First-principles data

When PdAuO2 (space group P63/mmc) is calculated with TM, the near-Fermi-level density of states (DOS, window half-width ≈ 0.4 eV) is 0.576 states/eV per atom. When ScNi5 (space group P6/mmm) is calculated with rMS-RPBEl, the near-Fermi-level density of states (DOS, window half-width ≈ 0.4 eV) is 0.937 states/eV per atom, the spin polarisation of the electronic states near the Fermi level is -38.09 % and the highest spin magnetic moment among all atomic sites is 0.453 μ_B. When C3 N4 Zr7 (space group C2/m, #12) is calculated with HSE06, the near-Fermi-level density of states (DOS, window half-width ≈ 0.4 eV) is 0.217 states/eV per atom. When a neutral B interstitial in La3Fe2Cu2Si4 (space group Immm) (33-atom cell) is calculated with HSEsol, the near-Fermi-level density of states (DOS, window half-width ≈ 0.4 eV) is 0.449 states/eV per atom. We ran r²SCAN+rVV10 on Co$_{\mathrm{Pt}}$ in La1 Mg2 Pt2 (space group I4/mmm, #139) (site fraction 1/10) and found that its near-Fermi-level density of states (DOS, window half-width ≈ 0.4 eV) is 0.491 states/eV per atom. When a neutral Ba vacancy in Ba2ZrRuO6 (space group Fm-3m) (30-atom cell) is calculated with r2SCAN, the near-Fermi-level density of states (DOS, window half-width ≈ 0.4 eV) is 0.153 states/eV per atom, the spin polarisation of the electronic states near the Fermi level is -98.68 %, the M$_{tot}$ per cell is 8 μ_B and the highest spin magnetic moment among all atomic sites is 1.581 μ_B. We ran r2SCAN on Pb$_{\mathrm{In}}$ in Ga2 In1 (space group Fd$\bar{3}$m, #227) (site fraction 1/8) (remark: doubtful) and found that its near-Fermi-level density of states (DOS, window half-width ≈ 0.4 eV) is 0.458 states/eV per atom. When Zn substituting for In in Hf6RuIn2 (space group P-62m) (1 in 6) is calculated with PBEsol, the near-Fermi-level density of states (DOS, window half-width ≈ 0.4 eV) is 1.047 states/eV per atom. When Pd$_{\mathrm{Co}}$ (site 2 of 4) in Co8 Hf2 Nb1 Sc1 (space group R3m, #160) (site fraction 1/24) is calculated with GAM, the near-Fermi-level density of states (DOS, window half-width ≈ 0.4 eV) is 1.352 states/eV per atom. When Hg$_{\mathrm{In}}$ (11-fold site) in Au1 In5 Sc1 (space group P4/mmm, #123) (site fraction 1/20) is calculated with r²SCAN+rVV10, the near-Fermi-level density of states (DOS, window half-width ≈ 0.4 eV) is 0.401 states/eV per atom. When Cd$_{\mathrm{Al}}$ in Al2 Ti5 Zn1 (space group C2/m, #12) (site fraction 1/8) is calculated with r²SCAN+rVV10+SOC, the near-Fermi-level density of states (DOS, window half-width ≈ 0.4 eV) is 0.945 states/eV per atom. We ran GAM on Co3 Ta2 V1 (space group P6$_3$/mmc, #194) and found that its near-Fermi-level density of states (DOS, window half-width ≈ 0.4 eV) is 1.268 states/eV per atom. When Au3 In1 Mg4 (space group R$\bar{3}$m, #166) is calculated with HSE06, the near-Fermi-level density of states (DOS, window half-width ≈ 0.4 eV) is 0.252 states/eV per atom. When neutral O$_{\mathrm{i}}$ in Al1 Ga4 Mn1 (space group I4/mcm, #140) (simulation box of 24 atoms) is calculated with PBEsol, the near-Fermi-level density of states (DOS, window half-width ≈ 0.4 eV) is 0.565 states/eV per atom, the spin polarisation of the electronic states near the Fermi level is -12.84 % and the highest spin magnetic moment among all atomic sites is 1.228 μ_B. We ran r2SCAN on N1 Nb1 (space group P$\bar{6}$2m, #189) and found that its near-Fermi-level density of states (DOS, window half-width ≈ 0.4 eV) is 0.141 states/eV per atom. When neutral v$_{\mathrm{Yb}}$ in Cu4 In1 Yb1 (space group F$\bar{4}$3m, #216) (simulation box of 24 atoms) is calculated with r²SCAN-L (remark: doubtful), the near-Fermi-level density of states (DOS, window half-width ≈ 0.4 eV) is 0.486 states/eV per atom. When P substituting for C (site 1 of 6) in Hf2Mo2C3Si (space group P3m1) (16.7% P) is calculated with LAK, the near-Fermi-level density of states (DOS, window half-width ≈ 0.4 eV) is 0.413 states/eV per atom. When Au1 Ge1 La1 (space group P6$_3$/mmc, #194) is calculated with r2SCAN, the near-Fermi-level density of states (DOS, window half-width ≈ 0.4 eV) is 0.448 states/eV per atom. We ran HISS on Ge4 Mo3 Si4 Ta1 (space group Pm, #6) and found that its near-Fermi-level density of states (DOS, window half-width ≈ 0.4 eV) is 0.155 states/eV per atom. When a neutral Ni vacancy in RhNi (space group I41/amd) (36-atom cell) is calculated with r²SCAN+SOC, the near-Fermi-level density of states (DOS, window half-width ≈ 0.4 eV) is 1.543 states/eV per atom. We ran HSE06 on a neutral Hf vacancy (site 3 of 3) in Hf3MoC2Si2 (space group P3m1) (32-atom cell) and found that its near-Fermi-level density of states (DOS, window half-width ≈ 0.4 eV) is 0.318 states/eV per atom. When a neutral C vacancy (next to 2 Hf and 4 Nb) in HfNb3C2N2 (space group Cm) (32-atom cell) is calculated with PBEsol, the near-Fermi-level density of states (DOS, window half-width ≈ 0.4 eV) is 0.397 states/eV per atom. We ran r2SCAN on In substituting for V in Nb2VO6 (space group P42/mnm) (1 in 4) (remark: not the ground state) and found that its near-Fermi-level density of states (DOS, window half-width ≈ 0.4 eV) is 0.298 states/eV per atom, its spin polarisation of the electronic states near the Fermi level is 32.16 %, its M$_{tot}$ per cell is 9.811 μ_B and its highest spin magnetic moment among all atomic sites is 2.080 μ_B. We ran r²SCAN+rVV10 on N$_{\mathrm{C}}$ in C1 Ga1 Mn1 Mo1 (space group P6$_3$mc, #186) (site fraction 1/8) and found that its near-Fermi-level density of states (DOS, window half-width ≈ 0.4 eV) is 0.478 states/eV per atom, its spin polarisation of the electronic states near the Fermi level is -7.51 %, its M$_{tot}$ per cell is 20.82 μ_B and its highest spin magnetic moment among all atomic sites is 3.163 μ_B.